Computed values

exit-channel complex of the gas-phase MoH(O)2Br + AlH3 → MoH2(O)2 + AlH2Br ligand exchange, total electron spin 0 by PW6B95-D3(BJ)//ωB97X-D3(BJ) (remark: not checked against measurements) => enthalpy at 298 K relative to the separated reactants -184.7 kJ/mol
the reactant complex of the gas-phase protolysis Ti(CH3CH(CH3)O)4 + CH3OH → Ti(CH3CH(CH3)O)3(CH3O) + CH3CH(CH3)OH, singlet by ωB97M-V//ωB97X-D3(BJ) (remark: not checked against measurements) => enthalpy at 298 K relative to the separated reactants -38.2 kJ/mol
the product complex of the gas-phase abstraction Al(CH3CH(CH3)O)(CH3)2 + O → Al(CH3CH(CH3)O)(CH2)(CH3) + OH, triplet by PBE0-D3(BJ)//ωB97X-D3(BJ) (remark: not checked against measurements) => enthalpy at 298 K relative to the separated reactants -225.1 kJ/mol
encounter complex for gas-phase conversion of SiH3OCH3 and AlH3 into SiH4 and AlH2(CH3O) by ligand exchange, total electron spin 0 by r2SCAN-D4//ωB97X-D3(BJ) (remark: not checked against measurements) => enthalpy at 298 K relative to the separated reactants -90.5 kJ/mol
pre-reactive complex for the protonolysis reaction Ga(C2H5)3 + PH3 → Ga(C2H5)2(PH2) + C2H6 in the gas phase, total electron spin 0 by ωB97M-V//ωB97X-D3(BJ) (remark: not checked against measurements) => enthalpy at 298 K relative to the separated reactants -33.3 kJ/mol
complex of Ga(CH3CH)(C2H5)2 with NH3 produced in the gas-phase abstraction reaction between Ga(C2H5)3 and NH2, doublet state by PBE0-D3(BJ)//ωB97X-D3(BJ) (remark: not checked against measurements) => enthalpy at 298 K relative to the separated reactants -119.4 kJ/mol
the reactant complex of the gas-phase protolysis Ir(acac)(cod) + HN(CH3)2 → Ir(N(CH3)2)(cod) + Hacac, singlet; Hacac: acetylacetone (enol), acac: acetylacetonate, cod: 1,5-cyclooctadiene by ωB97M-V//ωB97X-D3(BJ) (remark: not checked against measurements) => enthalpy at 298 K relative to the separated reactants -24.5 kJ/mol
the reactant complex of the gas-phase ligand exchange TiCpCl3 + AlCl3 → TiCl4 + AlCpCl2, singlet by PW6B95-D3(BJ)//ωB97X-D3(BJ) (remark: not checked against measurements) => enthalpy at 298 K relative to the separated reactants -78.0 kJ/mol